First-principles data

When the (001) lead(II) fluoride surface [P41212, No. 92] (8.0 Å thick) is calculated with HSE06@PBE, the electron affinity is 1.74 eV.

We ran r²SCAN+D3(BJ) on a two-dimensional crystal of 2H-tin(IV) sulfide [P-3m1, No. 164] (1 monolayer) and found that its mean electron mass is 0.37 electron masses.

We ran r²SCAN on V_Si[0] (site 3 of 3) in ordered Ge0.7Si0.3 [Cm, No. 8] (30 atoms/cell) and found that its theoretical gap between filled and empty levels is 0.000 eV.

When Tl3Zn [Imm2] is calculated with GGA-PBEsol, the density is 10.88 g/cm³, the mean distance to the nearest neighbour is 2.922 Å, the lattice constant a is 3.468 Å, the lattice constant b is 9.427 Å, the lattice constant c is 6.335 Å and the mean distance from Tl to its 12 nearest neighbours is 3.414 Å.

We ran r²SCAN on W2CrReO12 [I4/mmm, No. 139] (remark: doubtful: it includes the strain energy of another functional's geometry) and found that its energy of formation is -1.86 eV per atom.

When Cs2InBiCl6 [Fm-3m, No. 225] is calculated with GGA-PBE, the energy of formation is -1.46 eV per atom.

We ran GGA-PBE on In3GaAs4 [Amm2] and found that its volume is 28.4 Å³ per atom.

When N_O (site 10 of 12) in ordered W0.25Mo0.75O3 [Pm, No. 6] (4.17% N-doped) is calculated with rVV10, the lattice constant a is 3.929 Å, the lattice constant b is 3.736 Å, the lattice constant c is 14.12 Å, the mean distance from the doped site to its nearest neighbour is 1.821 Å and the change in volume per atom is 0.490 %.

When the (100) TiNbO4 surface [I-4m2, No. 119] (5.9 Å thick) is calculated with DFT-LDA (remark: doubtful: it includes the strain energy of another functional's geometry), the surface energy is 1.07 J/m².

When a sheet of CdCl2 [R-3m] (4 layers) is calculated with r²SCAN, the ionization potential is 8.33 eV.

When the (010) KAgO2 surface [P21/c, No. 14] (3.7 Å thick) is calculated with HSE06@PBE, the theoretical smallest direct gap is 3.312 eV.

When a two-dimensional crystal of manganese phosphorus trisulfide [C2/m, No. 12] (2-layer) is calculated with rev-vdW-DF2 (remark: not the ground state), the mean distance to the nearest neighbour is 2.155 Å, the height between the outermost atoms is 9.673 Å and the mean spacing of the layers is 6.431 Å.

We ran LAK on V_Mg[0] in tetragonal strontium magnesium tungstate (40 atoms/cell) and found that its theoretical widest gap near the Fermi level is 3.496 eV and its theoretical gap between filled and empty levels is 0.000 eV. Measurements on undoped Sr2MgWO6 (I4/m) find an optical gap of 3.6 eV (onset of absorption, approximate).

We ran r²SCAN on N_i[0] in Al6P5N [P31m, No. 157] (36 atoms/cell) and found that its theoretical widest gap near the Fermi level is 0.866 eV and its theoretical gap between filled and empty levels is 0.866 eV.

We ran PBE+D3(BJ) on a neutral F interstitial in W2SSe3 [P-6m2] (36-atom cell) and found that its largest shift of a host atom is 0.181 Å.

We ran GGA-PBEsol on InGaAlAs3 [Imm2, No. 44] (remark: without LO-TO splitting) and found that its top optical phonon is 358 cm⁻¹.

We ran GGA-PBE on the (11-20) surface of GaAlO3 [R-3] (9.9 Å film) and found that its ionization potential is 7.05 eV.

We ran GGA-PBEsol on a two-dimensional crystal of Sb3GaSe2Te4 [Cm, No. 8] (1 monolayer) (remark: doubtful: it includes the strain energy of another functional's geometry) and found that its energy of formation is -0.16 eV per atom.

We ran GGA-PBEsol on Bi substituting for Ge in GeSi7 [Amm2] (1 in 4) (remark: doubtful) and found that its substitution energy is 1.42 eV.

We ran r²SCAN on a substitutional vanadium impurity at the Hf site (site 3 of 3) in ordered Hf1.5Zr1.5N2O3 [Cm, No. 8] (11.1% V-doped) and found that its net spin moment of the cell is 1 μB and its largest spin moment on one atom is 0.837 μB.

We ran SevenNet-0 (machine-learned potential) on the (100) alpha-cristobalite silicon dioxide surface (10.0 Å thick) and found that its surface energy is 1.86 J/m². When SiO2 (amorphous) is measured, the mean surface energy is 0.259 J/m² (296 K, surface in air, HF solution calorimetry).

We ran r²SCAN on the (010) surface of ZrTiSi4 [Amm2] (7.2 Å film) and found that its surface energy is 2.03 J/m².

We ran DFT-LDA on a two-dimensional crystal of Sc2Ge2S5 [P-3m1, No. 164] (2-layer) and found that its electron affinity is 5.31 eV.

When As_Se (next to 3 W) in ordered W0.5Mo0.5SeTe [P3m1, No. 156] (12.5% As-doped) is calculated with rev-vdW-DF2, the lattice constant a is 3.428 Å, the lattice constant c is 13.41 Å, the mean distance from the doped site to its 3 nearest neighbours is 2.545 Å and the change in volume per atom is -0.738 %.

We ran GGA-PBEsol on H_i[0] in ordered GaP0.25Sb0.75 [Amm2, No. 38] (32 atoms/cell) and found that its theoretical gap between filled and empty levels is 0.000 eV.

We ran GGA-PBEsol on a neutral S vacancy (site 1 of 2) in a sheet of W4S3O5 (36-atom cell) and found that its height between the outermost atoms is 3.422 Å, its mean outward shift of the defect site's first shell of neighbours is 0.003 Å and its largest shift of a host atom is 0.151 Å.

When geikielite (magnesium metatitanate) [R-3, No. 148] is calculated with r²SCAN (remark: doubtful: it includes the strain energy of another functional's geometry), the energy of formation is -3.29 eV per atom. When MgTiO3 (R-3) is measured, the formation enthalpy is -1573.6 kJ/mol.

When the (010) surface of HfZrO4 [P21/m] (3.6 Å film) is calculated with GGA-PBE, the ionization potential is 6.08 eV.

We ran GGA-PBE on cubic Laves phase HfZn2 (remark: doubtful) and found that its density of states within about 0.4 eV of the Fermi level is 0.910 states/eV per atom.

When Hg_Al (site 1 of 3) in LuAl3O6 [R3, No. 146] (1 out of 12) is calculated with r²SCAN, the net spin moment of the cell is 1 μB and the largest spin moment on one atom is 0.134 μB.

When the (100) surface of BaPbSn2O6 [I-42m] (8.8 Å film) is calculated with GGA-PBE, the ionization potential is 5.73 eV.

We ran DFT-LDA on a neutral Al-on-Ge antisite in SrAlGe [P-6m2] (24-atom cell, from the pure elements) (remark: doubtful: it includes the strain energy of another functional's geometry) and found that its defect formation energy is 0.67 eV.